1. Rh$_2$P(100)/RbCaF$_3$(100) stack, coincidence cell 2: r2SCAN+rVV10 shortest distance across 2.40 Å, interface dipole 2.47 eV
2. BaSnO$_3$(110)/TiO$_2$(110) [P4$_2$/mnm] heterostructure, coincidence cell 2: r2SCAN+rVV10 with HSE06 band edges valence offset (film less substrate) -1.09 eV, conduction offset (film less substrate) -1.88 eV
3. P63/mmc C(0001) on P-3m1 CaO2H2(0001): r2SCAN+rVV10 shortest distance across 2.41 Å, interface dipole -0.0710 eV
4. Zn$_{0.5625}$Cd$_{0.4375}$S$_{0.3125}$Se$_{0.6875}$–Zn$_{0.25}$Cd$_{0.4375}$Mg$_{0.3125}$S$_{0.3125}$Se$_{0.6875}$ heterointerface (substrate: InP(001)): HSE06 with spin–orbit coupling electron barrier from the first layer into the second 0.134 eV, hole barrier from the first layer into the second 0.263 eV, calculated first layer's gap 1.89 eV, calculated second layer's gap 2.29 eV
5. R3m InSe(0001) on Cmme Pb2OClF(001): r2SCAN+rVV10 with HSE06 band edges valence offset (film less substrate) 1.37 eV, conduction offset (film less substrate) -0.847 eV
6. MgBe$_2$N$_2$(0001)/PtS$_2$(0001) stack: r2SCAN+rVV10 work of separation 0.393 J/m², shortest distance across 2.71 Å, interface dipole -0.317 eV
7. BaS$_3$(101)/CuGaSe$_2$(101) stack: r2SCAN+rVV10 work of separation 0.526 J/m², shortest distance across 2.17 Å, interface dipole -1.05 eV
8. MnPt(110)/Na$_2$Se(111) stack: r2SCAN+rVV10 (remark: this method failed a lab check: work of separation) work of separation 0.720 J/m²
9. Fm-3m Ag(111) on Fm-3m Rb2S(110), fit 3: r2SCAN+rVV10 shortest distance across 2.61 Å, interface dipole 2.40 eV
10. Sn(100)/Ti$_3$Al(10$\bar{1}$0) stack: r2SCAN+rVV10 work of separation 2.95 J/m², shortest distance across 2.66 Å, contact potential 0.497 eV
11. Mo$_5$Si$_3$(101)/ScAl$_3$N$_4$(010) [wurtzite (11-20)] stack: r2SCAN+rVV10 (remark: this method failed a lab check: work of separation) work of separation 2.47 J/m²
12. interface between Cu(111) and Sn-terminated CaSnO$_3$(010): r2SCAN+rVV10 spacing 1.71 Å
13. ordered In$_{0.875}$Ga$_{0.125}$P (No. 216): r2SCAN+rVV10 shear modulus 36 GPa, Young's modulus 92 GPa
14. CsN$_3$(112)/BaCeO$_3$(001) heterostructure: r2SCAN+rVV10 with HSE06 band edges valence offset (film less substrate) -0.665 eV, conduction offset (film less substrate) 0.838 eV
15. Na(110)/BaSiO$_3$(001) contact: r2SCAN+rVV10 with HSE06 band edges (remark: this method failed a lab check: a barrier's change between two metals on one substrate) electron barrier 1.80 eV, hole barrier 4.66 eV
16. YSF(0001)/trigonal La$_2$O$_3$(0001) stack: r2SCAN+rVV10 work of separation 1.42 J/m², shortest distance across 2.18 Å, interface dipole 1.57 eV